| Formula | Symmetry | Theory | Formation energy per atom [eV per atom] |
|---|---|---|---|
| orthorhombic YPdAl$_{3}$ intermetallic | Pnma, No. 62 | DFT (r2SCAN) | -0.7 |